Computed values

With DFT-LDA, we obtain for Zr2S3Se (P3m1) a bulk modulus of 43 GPa.